DFT results

Within r²SCAN+rVV10, triclinic C<sub>7</sub>H<sub>12</sub>Cl<sub>3</sub>NO<sub>4</sub>S (space group P-1, triclinic) is found to have a Bader volume averaged over C sites of 7.1 Å³, a Bader volume averaged over H sites of 5.1 Å³, a Bader volume averaged over O sites of 17.0 Å³, a Bader volume averaged over N sites of 13.5 Å³, a Bader volume averaged over S sites of 26.8 Å³ and a Bader volume averaged over Cl sites of 28.7 Å³.

Within DFT (r2SCAN), hexagonal Cs<sub>7</sub>O (space group P-6m2, hexagonal) is found to have a Bader volume averaged over Cs sites of 104.2 Å³ and a Bader volume averaged over O sites of 20.0 Å³.

Within r²SCAN+rVV10, cubic Ag<sub>3</sub>InTiS<sub>4</sub> (space group P-43m, cubic) is found to have a Bader volume averaged over Ag sites of 23.0 Å³, a Bader volume averaged over In sites of 32.8 Å³, a Bader volume averaged over Ti sites of 9.9 Å³ and a Bader volume averaged over S sites of 28.2 Å³.

Within DFT (r2SCAN), tetragonal ErMn<sub>2</sub>Si<sub>2</sub> (space group I4/mmm, tetragonal) is found to have a Bader volume averaged over Er sites of 15.0 Å³, a Bader volume averaged over Mn sites of 13.0 Å³ and a Bader volume averaged over Si sites of 18.2 Å³.

Within DFT (r2SCAN), Mg2AlSi2 (space group P4/mbm) is found to have a Bader volume averaged over Mg sites of 6.4 Å³, a Bader volume averaged over Al sites of 13.1 Å³ and a Bader volume averaged over Si sites of 31.6 Å³.

Ta2Cr2CoNi (space group Amm2) was studied in DFT (r2SCAN), where its Bader volume averaged over Ta sites equals 14.9 Å³, its Bader volume averaged over Cr sites equals 11.7 Å³, its Bader volume averaged over Co sites equals 12.7 Å³ and its Bader volume averaged over Ni sites equals 13.2 Å³.

Within r²SCAN+rVV10, monoclinic RbTlPuSe<sub>3</sub> (space group P2<sub>1</sub>/m, monoclinic) is found to have a Bader volume averaged over Rb sites of 28.9 Å³, a Bader volume averaged over Tl sites of 32.5 Å³, a Bader volume averaged over Pu sites of 20.6 Å³ and a Bader volume averaged over Se sites of 36.0 Å³.

orthorhombic Sc<sub>2</sub>PdCuGa<sub>4</sub> (space group Amm2, orthorhombic) was studied in DFT (r2SCAN), where its Bader volume averaged over Sc sites equals 11.6 Å³, its Bader volume averaged over Pd sites equals 20.8 Å³, its Bader volume averaged over Cu sites equals 16.3 Å³ and its Bader volume averaged over Ga sites equals 17.5 Å³.